DFT results

## rearranged form of bare β-Si3N4(0001), one impact of a neutral 5 eV O atom, incident along the normal, aimed at a point 0.1 Å from the highest Si atom, on a line that passes 0.10 Å from Si 0.6 Å below the top and 1.66 Å from N at the top, slab at 0 K, depths below the host's highest atom, negative above it
r2SCAN molecular dynamics results
remark: one trajectory, not a mean
depth of the projectile (at 1.1 fs): -2.81 Å
depth of the projectile (at 9.1 fs): -2.18 Å
depth of the projectile (at 16.9 fs): -1.55 Å
depth of the projectile (at 24.5 fs): -0.92 Å
depth of the projectile (at 28.3 fs): -0.71 Å
depth of the projectile (at 40.3 fs): -1.01 Å

## BN (F-43m), O on N's site next to interstitial H, charge +1, spin 1/2, about C3v symmetry, nucleus: N with 4 B at 1.54 to 1.57 Å, 4.54 Å from the atom with the most spin, mean of 3 alike
r2SCAN on HSE06 geometries results
remark: this charge is never the stable one; in a test radical the isotropic part was over 25% off the all-electron value
isotropic ¹⁴N hyperfine coupling a: 3.98 MHz
axial ¹⁴N hyperfine coupling b (A∥ = a + 2b): 0.52 MHz

## metal-insulator-metal stack (amorphous SiO2, TiN(001) electrodes, O excess of 1.7 atoms/nm²), added F atom (bonded to 1 Si at 1.65 Å and 1 Ti at 2.21 Å with an angle of 128°; 2.0 Å into the amorphous SiO2 from the electrode's outer plane) at F on O's site (2.0 Å into the amorphous SiO2 from the electrode's outer plane) in a stack
r2SCAN ΔSCF results
remark: atoms' shifts narrowly missed their lab check; one small model of the interface; the oxide's binding energies are probably too high
core-level F 1s binding energy (from the Fermi level, calibrated to one measured line): 687.23 eV

## ruthenium aluminide (RuAl) (Pm-3m, No. 221), vacancy-mediated migration of palladium, starting from Pd on Al's site and a vacancy of Al, whose lowest pair has Pd moved to Ru's site
optB86b-vdW on r2SCAN geometries results
remark: not checked against measurements; a structure wasn't relaxed in its final electronic state; a lower, disordered structure isn't counted; the vacancy wasn't relaxed in its final electronic state
solute-vacancy binding energy (positive if they attract): 0.41 eV

## amorphous 1:4:1 indium-gallium-zinc oxide, O atom (bonded to 2 Ga and 1 Zn at 1.81 to 1.98 Å), defect-free, quenched sample 3
r2SCAN with semicore states results
remark: such values missed their lab check; a learned potential made the glass
quadrupole coupling C_Q of ¹⁷O: 5.28 MHz

## hydroxylated monoclinic HfO2 (-111) carrying terminal OH at 2.3 nm⁻² and bridging OH at 2.3 nm⁻², ordered monolayer of the aminosilane C10H17NSi (O-H* + R-SiMe2(NMe2) → O-SiMe2R* + HNMe2, R = phenyl), 2.29 molecules per nm², 1 per cell
r2SCAN+rVV10 on rev-vdW-DF2 geometries results
remark: not checked against measurements
reaction energy per molecule (from the uncoated surface and the gas, negative if favourable): -1.28 eV

## reaction Sc(Me-amd)3(g) + SiH3Cl(g) → ScSi(s) + 3 C2H4(g) + 6 HCN(g) + 11/2 H2(g) + HCl(g), Me-amd: N,N'-dimethylacetamidinate
ωB97M(2) with measured sublimation enthalpies and rev-vdW-DF2's formation energy of the solid results
remark: the same calculation in ωB97M-V missed its lab check
reaction enthalpy at 298 K: 12.63 eV

## the aqueous cleavage of the Si-O bond of Si(OH)3-OAs(OH)2 (a cluster model of arsenic-doped oxide) by HF with H3PO4, 3 further explicit waters, etchant at 1 mol/L, its parts already together, associative path
r2SCAN-D4/SMD//B3LYP-D4 results
remark: this method missed its lab check
Gibbs energy barrier at 25 °C (largest rise from the reactants or any minimum reached first): 39.6 kJ/mol
log10 of the Eyring rate per bond in s⁻¹ (25 °C, 1 mol/L of preassociated etchant): 5.9

## AlAs (F-43m), under a constant hydrostatic pressure of 8 GPa, in tension along [100], other stresses relaxed, stress and strain counted from the hydrostatic state
r2SCAN results
remark: past the first instability in r2SCAN
stiffness of the softest long-wavelength acoustic wave (at 22.5% tensile strain): -1.6 GPa
stiffness of the softest long-wavelength acoustic wave (at 25% tensile strain): -3.6 GPa
stiffness of the softest long-wavelength acoustic wave (at 27.5% tensile strain): -5.2 GPa

## non-crystalline Ga-Zn oxide of metal composition Ga:Zn = 2:1, Ga atom (bonded to 4 O; 3.93 Å from the defect) at interstitial H (charge -1; as H on metal; nearest metals Ga at 1.5 Å, Zn at 2.2 Å, Ga at 2.7 Å, Ga at 3.2 Å and Zn at 3.7 Å)
HSE06 on r2SCAN geometries results
remark: such values missed their lab check; a learned potential made the glass; usually not the lowest form at this charge
quadrupole coupling C_Q of ⁷¹Ga: 17.4 MHz

## additional O atom in a-Ti35Al15N50, in one cell, at the highest saddle of the easiest endless path, with nearby atoms Al 1.75, Al 1.81, Al 1.93, Al 2.18 Å away, without zero-point energy
r2SCAN results
remark: not checked against measurements; the glass itself settled at a saddle, which makes this unsure; one hop may have a higher saddle; for H in metallic glasses such barriers are mostly above the measured ones; a learned potential made the glass
activation energy of permeation (per atom, from triplet O2 gas): -2.26 eV
activation energy of diffusion: 3.34 eV

## zirconium trialuminide (Al3Zr) (I4/mmm, No. 139), H_i-v_Zr associate, D023 structure
PBEsol + defect scattering theory results
remark: not checked against measurements
residual resistivity in the dilute limit (averaged over directions): 39.5 μΩ cm per at.%